PET-OMAD-S (machine-learned potential) run on CdHg4Se5 (#82) finished: c44 = 21.62 GPa, ν_VRH = 0.372, longitudinal sound velocity vl (polycrystalline) = 3.007 km s⁻¹, polycrystalline shear wave velocity = 1.357 km s⁻¹, Debye temperature from elastic constants = 148.9 K
HSE06 run on TaNi2Cu (I-4m2) finished: computed VBM–CBM gap = 0.0 eV
r²SCAN0 run on Mg3VO4 (#13), (100) biaxial strain, ε = -1.2% finished: magnetic moment per atom = 0.0 μB per atom
LDA run on MoS3 (#74) finished: N(E) within ~0.4 eV of EF = 0.649 states/eV per atom
GAM run on Cd2GeSiN4 (#82), at the lattice parameters of Zn2GeSiN4 finished: computed VBM–CBM gap = 2.1 eV
PBEsol run on Mo2IrRh (#123), (001) biaxial strain, ε = +1.6% finished: N(E) within ~0.2 eV of EF = 0.522 states/eV per atom, average band velocity magnitude at EF = 6.838 10⁵ m/s, elastic strain energy = 11.91 meV atom⁻¹, average of the two in-plane principal stresses (tension taken as positive) = 8.413 GPa
r²SCAN run on Sn3Ge2 (#44), P = 1 GPa finished: volume = 30 A^3/atom
r²SCAN run on LaAuZnAl2 (I-4m2) finished: intrinsic resistivity at 300 K = 17 μΩ·cm
GFN1-xTB (tight binding) run on V4MoC4 (#87) finished: volume = 10 A^3/atom
BEEF-vdW run on MgMoN2 (P63/mmc), +1% uniaxial strain along [0001] finished: elastic strain energy = 1.420 meV atom⁻¹, uniaxial normal stress (compression negative) = 4.817 GPa
HSE06 run on Zr6CO5 (#123) (remark: doubtful: it includes the strain energy of another functional's geometry) finished: ΔHf = -2.2 eV per atom
HSE06 run on Zr2TiMo3N6 (#149) (remark: without LO-TO splitting) finished: highest-frequency Γ mode without LO–TO splitting = 640 cm^-1
GFN1-xTB (tight binding) run on Ga3AlP2As2 (#156), [1-100] axis strained uniaxially by +1.6% finished: elastic strain energy = 1.609 meV atom⁻¹, uniaxial normal stress (compression negative) = 1.448 GPa
PBEsol run on RbBeCl3 (Cmc21), +1.6% uniaxial strain along [001] finished: lowest Γ-point phonon frequency excluding acoustic modes (imaginary reported as negative) = 34.38 cm^-1, ⟨ε∞⟩ = 2.552, isotropically averaged refractive index n(λ → ∞) = 1.597
HISS+SOC run on MgB2GeO6 (#148), (11-20) biaxial strain, ε = +3% finished: computed VBM–CBM gap = 7.4 eV
r²SCAN run on HfSnPtS6 (#149) (remark: doubtful: it includes the strain energy of another functional's geometry) finished: ΔHf = -0.9 eV per atom